Calculated properties

DD-PBE0 on HSE06 geometries predicts that the scandium-vacancy pair (Sc(Hf)–v(O)) in HfO2 (space group Pca21) (charge +2, spin 1/2, on the O site with 3 Hf at a mean 2.10 Å, about C1 symmetry, nucleus: Sc with 6 O at 2.05 to 2.26 Å, part of the defect, 2.26 Å from the atom with the most spin) (remark: the electron may be partly the host's own) has a site spin magnetisation (Voronoi-cell integration) of -0.008 electrons. PBEsol on HSE06 geometries predicts that Cl on C's site next to Si on C's site in 4H-SiC (space group P63mc) (4H polytype, charge +2, spin 1/2, on the hexagonal site of C and the quasi-cubic site of C, about Cs symmetry, nucleus: Si with 3 C at 1.84 Å, 1 Cl at 2.54 Å and 3 Si at 2.62 to 2.64 Å, with the most spin) has a site spin magnetisation (Voronoi-cell integration) of 0.261 electrons. DD-PBE0 on HSE06 geometries gives Si on Hf's site next to Ta on Hf's site in HfZrO4 (space group Pc) (polar orthorhombic phase, Hf and Zr in alternate (001) planes, charge 0, spin 1/2, about C1 symmetry, nucleus: Si with 4 O at 1.64 to 1.69 Å, part of the defect, 4.16 Å from the atom with the most spin) (remark: this charge is never the stable one) a site spin magnetisation (Voronoi-cell integration) of 0.000 electrons. hybrid DFT (HSE06) predicts that the gallium-silicon pair (Ga(Zr)–Si(Zr)) in monoclinic ZrO2 (charge 0, spin 1/2, about C1 symmetry, nucleus: Si with 4 O at 1.64 to 1.66 Å, part of the defect, 2.88 Å from the atom with the most spin) (remark: a lower, rearranged state exists) has a site spin magnetisation (Voronoi-cell integration) of -0.005 electrons, a local s-channel spin population (PAW-sphere projection) of -0.002 electrons, an atomic p spin population ρp (PAW sphere) of -0.004 electrons and an integrated d spin density inside the atomic PAW sphere of 0.001 electrons. r2SCAN on HSE06 geometries predicts that the boron-magnesium pair (B(C)–Mg(C)) in diamond (C) (charge +1, spin 1, about C3v symmetry, nucleus: C with 4 C at 1.53 to 1.54 Å, 3.74 Å from the atom with the most spin, mean of 6 alike) has a site spin magnetisation (Voronoi-cell integration) of 0.010 electrons. DD-PBE0 on HSE06 geometries predicts that substitutional tin on the lanthanum site in A-La2O3 (charge 0, spin 1/2, about C3v symmetry, nucleus: Sn with 4 O at 2.09 to 2.10 Å, part of the defect and with the most spin) (remark: this charge is never the stable one) has a site spin magnetisation (Voronoi-cell integration) of 0.436 electrons. PBEsol on HSE06 geometries predicts that cadmium on a lattice site in Ge (at the measured lattice, charge -1, spin 1/2, about Cs symmetry, nucleus: Ge with 4 Ge at 2.45 Å, 3.93 Å from the atom with the most spin, mean of 2 alike) (remark: probably depends on the cell's size; sensitive to the k-mesh) has a site spin magnetisation (Voronoi-cell integration) of 0.026 electrons. hybrid DFT (HSE06) gives the gold-indium pair (Au(Si)–In(Si)) in Si (charge 0, spin 1, about C3v symmetry, nucleus: Au with 3 Si at 2.40 to 2.41 Å and 1 In at 2.75 Å, part of the defect and with the most spin) (remark: the ground state is unsure) a site spin magnetisation (Voronoi-cell integration) of 0.307 electrons, a local s-channel spin population (PAW-sphere projection) of -0.008 electrons, an atomic p spin population ρp (PAW sphere) of 0.162 electrons and an integrated d spin density inside the atomic PAW sphere of 0.054 electrons. hybrid DFT (HSE06) gives the oxygen-oxygen pair (O(P)–O(P)) in InP (charge +1, spin 1/2, about Cs symmetry, nucleus: In with 1 O at 2.43 Å and 2 P at 2.62 Å, with the most spin) (remark: this charge is never the stable one) a site spin magnetisation (Voronoi-cell integration) of 0.346 electrons, a local s-channel spin population (PAW-sphere projection) of 0.164 electrons and an atomic p spin population ρp (PAW sphere) of 0.128 electrons. DD-PBE0 on HSE06 geometries gives substitutional nickel on the titanium site in anatase (TiO2) (charge +2, spin 1, about C2 symmetry, nucleus: Ti with 6 O at 1.87 to 2.37 Å, 2.37 Å from the atom with the most spin, mean of 2 alike) (remark: a lower, rearranged state exists) a site spin magnetisation (Voronoi-cell integration) of -0.008 electrons. r2SCAN on HSE06 geometries predicts that the niobium-zinc pair (Nb(Sn)–Zn(Sn)) in cassiterite (SnO2) (charge 0, spin 1/2, about Cs symmetry, nucleus: Sn with 6 O at 2.04 to 2.09 Å, 4.82 Å from the atom with the most spin, mean of 2 alike) has a site spin magnetisation (Voronoi-cell integration) of 0.000 electrons. PBEsol on HSE06 geometries predicts that the aluminum-phosphorus pair (Al(Si)–P(Si)) in hafnon (HfSiO4) (charge +1, spin 1/2, about Cs symmetry, nucleus: Si with 4 O at 1.63 Å, 3.31 Å from the atom with the most spin) has a site spin magnetisation (Voronoi-cell integration) of -0.001 electrons.